DFT results

iridium (Ir) [Fm-3m], K diffusion via vacancies, substitutional on the Ir site, paired with V_Ir / r2SCAN / Bader atomic charge of potassium in the transition-state configuration 0.57 e / local magnetic moment on K in the transition state 0 μB / relaxation volume ΔV<sub>rel</sub> at the transition state 5.8 Å3 / minimum K-Ir distance at the transition state 2.68 Å
zirconium carbide (ZrC) [Fm-3m], K diffusion via vacancies, substitutional on the Zr site, paired with V_Zr / r2SCAN / Bader atomic charge of potassium in the transition-state configuration 0.62 e / local magnetic moment on K in the transition state 0 μB / relaxation volume ΔV<sub>rel</sub> at the transition state 13.8 Å3 / minimum K-C distance at the transition state 2.32 Å / minimum K-Zr distance at the transition state 2.81 Å
zirconium nitride (ZrN) [Fm-3m], K diffusion via vacancies, substitutional on the Zr site, paired with V_Zr / r2SCAN / QTAIM charge of K in the ground-state configuration 0.61 e / m_K, lowest-energy state 0 μB / defect relaxation volume in the ground state 3.3 Å3 / closest K-N contact in the lowest-energy structure 2.45 Å